{"formula": "murdochite-type Ni6MnO8", "sg": "Fm-3m", "xc": "PBEsol", "remark": "not the ground state", "magnetization M [Bohr magnetons per atom]": 0.82}